| crystal | system | functional | remark | forward energy barrier [eV] | reverse reaction barrier [eV] | energy of the final state relative to the initial state [eV] |
|---|---|---|---|---|---|---|
| regular O atom near the interface of SiO2 on 4H-SiC(1-100) | 1.3 Å into the amorphous SiO2 from interface 2, total charge +1, reaction: H in a bond of the channel → H on the interface's O | HISS | one path at one site in one model; the bonds that change differ from those named; not checked against measurements | 1.06 | 1.89 | -0.82 |